First-principles data

| Crystal | Space group | Functional | Result |
|---|---|---|---|
| C9H13N3O | P-1, #2 | HSE | theoretical smallest direct gap 4.17 eV; theoretical SOC-corrected band gap 4.17 eV |
| In2Si2O7 (indium disilicate) | Fd-3m, #227 | GW (G₀W₀@r2SCAN) | theoretical smallest direct gap 4.88 eV; quasi-particle pole strength at the valence band top 0.79; Z(CBM) 0.85; theoretical SOC-corrected band gap 4.35 eV; theoretical smallest direct gap including spin–orbit coupling (SOC) 4.87 eV |
| C10H14O3 | P2_1, #4 | HSE | theoretical smallest direct gap 4.60 eV; theoretical SOC-corrected band gap 4.60 eV |
| RaMoN3 | C2/m | HSE | theoretical smallest direct gap 1.36 eV; theoretical SOC-corrected band gap 1.24 eV; theoretical smallest direct gap including spin–orbit coupling (SOC) 1.36 eV |